Ga2PdRu (Fm-3m), Ga_Pd⁰ center, 32-atom supercell, referenced to the pure elements by PET-OMat-S (machine-learned potential) => formation energy 2.2 eV
HfTi2SiC4 (P3m1), (11-20) surface, 6.7 Å film by r2SCAN+rVV10 => electron affinity (EA) 3.1 eV
Fe9SSe7 (F-43m) by PBEsol (remark: doubtful) => formation energy from the elements -0.2 eV/atom
CuK6O8Si2 (P-1), S_O center (site 3 of 4), S doping level: 12.5% by PBEsol+D3(BJ) => net μ_spin per cell 1 μ_B, largest local magnetic moment (spin contribution) 0.497 μ_B
Sr4Nb3O10 (I4/mmm) by r²SCAN => cell parameter a 4.038 Å, lattice parameter c 28.68 Å
Au3Cu2In (Cmmm), (010) surface, 6.5 Å film by PBEsol => average DOS within approximately ±0.2 eV of the Fermi level 0.347 states/eV per atom
Al3Cu2 (P-3m1), Fe_Cu center, site fraction 1/12 by r²SCAN (remark: doubtful) => substitution energy E_sub -0.8 eV
MoRh2W (Pmm2), W_Rh⁰ center (site 2 of 2), periodic cell with 32 atoms by r2SCAN+rVV10+SOC => average DOS within approximately ±0.4 eV of the Fermi level 0.768 states/eV per atom
IrPtW2 (P4/mmm), (110) face, 5.8 Å thick film by HSE12s => theoretical band gap 0.0 eV
Cu3FeO6 (Cmmm), N_O center (4-fold site), site fraction 1/18 by vdW-DF-cx (remark: not the ground state; doubtful: it includes the strain energy of another functional's geometry) => substitution energy E_sub 2.6 eV
RaBe2P2 (I4/mmm), (100) surface, 11.3 Å film by r2SCAN+D3(BJ)-ATM => surface energy σ 0.9 J m-2
Cs2Hg3S8Sn2 (P-1), Al_Hg center (3-fold site), site fraction 1/6 by MACE-MPA-0 (machine-learned potential) => substitution energy E_sub -2.5 eV
InRu3Sc2 (Cmmm), (100) face, 4.4 Å thick film by MS-B86bl (remark: doubtful: it includes the strain energy of another functional's geometry) => surface energy σ 1.8 J m-2
NaHgSe (C2/m) by r²SCAN => theoretical band gap 1.7 eV
Zr3Ru2Si4 (C2/m), neutral H interstitial, 27-atom cell by r2SCAN+rVV10 => average DOS within approximately ±0.4 eV of the Fermi level 0.466 states/eV per atom
Pd5AuIn3 (P63/mcm), Zn substituting for Pd (14-fold site), 1 in 20 by HSE06 => average DOS within approximately ±0.4 eV of the Fermi level 0.287 states/eV per atom
Al6Ru5 (C2/m), Zn_Al center (13-fold site), site fraction 1/18 by PBEsol => substitution energy E_sub 1.4 eV
AlC3Ta4 (P63/mmc), Ag_Al center, Ag doping level: 16.7% by PBEsol => average DOS within approximately ±0.4 eV of the Fermi level 0.249 states/eV per atom
CuKSe (P63/mmc), (11-20) face, 6.2 Å thick film by PBEsol => theoretical minimum direct band gap 1.664 eV
Y3CuO6 (P-1), (110) surface, 11.5 Å film by r²SCAN => electron affinity (EA) 4.8 eV
Hg2Mg3Se5 (I-4m2) by r2SCAN+rVV10 => formation energy from the elements -1.0 eV/atom
Ga5Al3P8 (Cm), neutral Ga vacancy (site 1 of 5), 32-atom cell, from the pure elements by HSE06 (remark: doubtful: it includes the strain energy of another functional's geometry) => formation energy 5.2 eV
Zr2Si (I4/mmm), (001) surface, 7.6 Å film by HSE06 => theoretical band gap 0.0 eV [experiment: bulk Zr2Si (tetragonal, I4/mcm): band gap 0 eV (metallic, no gap)]
Fe6Ge2Si (P-62m) by SCAN => formation energy from the elements -0.2 eV/atom
NTi3Zr (Pm-3m), V_Zr⁰ center, periodic cell with 35 atoms by HSE06 => average DOS within approximately ±0.4 eV of the Fermi level 0.673 states/eV per atom
Ge2Ir2LaMg (P-3m1) by r²SCAN => bulk modulus 125 GPa
Sb4Se3Te3 (Immm) by HSE06 => average DOS within approximately ±0.2 eV of the Fermi level 0.400 states/eV per atom
Co4Mn2PdPt2 (C2/m) by PBEsol => average DOS within approximately ±0.4 eV of the Fermi level 1.308 states/eV per atom, spin polarisation of the electronic states near the Fermi level -18.09 %, frequency of the highest optical mode at Γ in the computed cell 266.9 1/cm, largest local magnetic moment (spin contribution) 3.135 μ_B, mixing enthalpy with respect to C2/m Co4Pd3Mn2 and C2/m Co4Pt3Mn2 -4.466 meV per atom
CrCo2Zn2 (I4/mmm), neutral Co-on-Cr antisite, 25-atom cell by TM => average DOS within approximately ±0.4 eV of the Fermi level 0.794 states/eV per atom
CdS2Zn (I-4m2) by HSE06 => theoretical largest energy gap near the Fermi level 2.462 eV, theoretical energy gap between occupied and unoccupied states 2.462 eV
YIrSn (Pnma) by r²SCAN => average DOS within approximately ±0.4 eV of the Fermi level 0.518 states/eV per atom
CaIrAlGa5 (P4mm) by r²SCAN => average volume per atom 19 A^3/atom